First-principles data

DFT-r2SCAN gives Pb2Ce2N2Se3 (space group R-3m) a density of 7.68 g/cm³, an energy above competing phases of 42 meV/atom and a cohesive energy of 4.73 eV/atom.

DFT-r2SCAN predicts that Sc2NS (space group P63/mmc) has a density of 3.93 g/cm³, an energy above competing phases of 36 meV/atom, a cohesive energy of 6.07 eV/atom and a states at Fermi level of 0.42 per eV per atom.

r2SCAN+rVV10 predicts that Be2PoTe (space group R3m) has a density of 6.22 g/cm³, an energy above competing phases of 6 meV/atom and a cohesive energy of 3.46 eV/atom.

DFT-r2SCAN gives Ce2Ta3V3S12 (space group P-62m) a density of 5.61 g/cm³, an energy above competing phases of 93 meV/atom, a cohesive energy of 5.57 eV/atom and a states at Fermi level of 0.09 per eV per atom.

DFT-r2SCAN gives Bi3ScO7 (space group C2221) a density of 8.35 g/cm³, an energy above competing phases of 91 meV/atom, a cohesive energy of 4.48 eV/atom and a states at Fermi level of 0.07 per eV per atom.

DFT-r2SCAN predicts that Cu2CdGeSe3S (space group Cm) has a density of 5.43 g/cm³, an energy above competing phases of 9 meV/atom and a cohesive energy of 3.35 eV/atom.

r2SCAN+rVV10 gives Ba6IrPtBi (space group P312) a density of 5.26 g/cm³, an energy above competing phases of 148 meV/atom, a cohesive energy of 3.80 eV/atom and a states at Fermi level of 0.81 per eV per atom.

DFT-r2SCAN gives BaPbHf2(BO3)4 (space group R-3c) a density of 6.14 g/cm³, an energy above competing phases of 1 meV/atom and a cohesive energy of 6.79 eV/atom.

DFT-r2SCAN predicts that YAlO3 (space group P63cm) has a density of 4.66 g/cm³, an energy above competing phases of 98 meV/atom and a cohesive energy of 6.79 eV/atom. In the lab, YAlO3 (Pnma) shows a density of 5.37 g/cm³ (298 K, Ce-activated).

r2SCAN+U gives Ni2MnF6 (space group P42/mnm) a density of 4.49 g/cm³.

DFT-r2SCAN gives Ba(IO3)2 (space group Pa-3) a density of 3.86 g/cm³, an energy above competing phases of 96 meV/atom and a cohesive energy of 3.44 eV/atom. Measurements on Ba(IO3)2 (C2/c) find a density of 5.23 g/cm³ (293 K).

r2SCAN+U gives La2MnTiO6 (space group P21/c) a density of 6.19 g/cm³ and an energy above competing phases of -24 meV/atom.

r2SCAN+rVV10 gives HfRu2Ir2Ga3 (space group R3m) a density of 14.12 g/cm³, an energy above competing phases of 6 meV/atom, a cohesive energy of 6.20 eV/atom and a states at Fermi level of 0.22 per eV per atom.

r2SCAN+rVV10 gives CdGeTeSe (space group P3m1) a density of 5.79 g/cm³, an energy above competing phases of 80 meV/atom and a cohesive energy of 2.97 eV/atom.

DFT-r2SCAN gives Re9C (space group P-6m2) a density of 20.37 g/cm³, a cohesive energy of 7.56 eV/atom and a states at Fermi level of 0.682 per eV per atom.

DFT-r2SCAN predicts that Mo6OsPt (space group Pm-3) has a density of 12.92 g/cm³, a cohesive energy of 5.98 eV/atom and a states at Fermi level of 1.006 per eV per atom.

DFT-r2SCAN gives TlBa2Sr2V3O12 (space group I41/acd) a density of 5.03 g/cm³, an energy above competing phases of 53 meV/atom and a cohesive energy of 5.79 eV/atom.

r2SCAN+rVV10 predicts that AgZnPS4 (space group I-4) has a density of 3.63 g/cm³, an energy above competing phases of 12 meV/atom and a cohesive energy of 3.42 eV/atom. In the lab, AgZnPS4 (orthorhombic, Pna21) shows a density of 3.829 g/cm³ (calculated from X-ray cell).

DFT-r2SCAN gives Sr2EuMgSi2O8 (space group P-1) a density of 4.98 g/cm³, an energy above competing phases of 0 meV/atom and a cohesive energy of 6.06 eV/atom.

DFT-r2SCAN gives Fe7O8 (space group R3m) a density of 5.74 g/cm³, an energy above competing phases of 166 meV/atom, a cohesive energy of 5.06 eV/atom and a states at Fermi level of 0.52 per eV per atom.

DFT-PBEsol gives YZrRh (space group Pnma) a density of 7.25 g/cm³, an energy above competing phases of -22 meV/atom and a states at Fermi level of 0.94 per eV per atom.

r2SCAN+rVV10 predicts that Ge2SeS (space group Pmc21) has a density of 4.75 g/cm³ and a cohesive energy of 3.72 eV/atom.

DFT-r2SCAN predicts that GaAlN2 (space group P3m1) has a density of 4.75 g/cm³, an energy above competing phases of 8 meV/atom and a cohesive energy of 5.14 eV/atom.

DFT-r2SCAN predicts that Ni4Ru2Rh (space group I4/mmm) has a density of 10.75 g/cm³, an energy above competing phases of 137 meV/atom, a cohesive energy of 5.10 eV/atom and a states at Fermi level of 1.16 per eV per atom.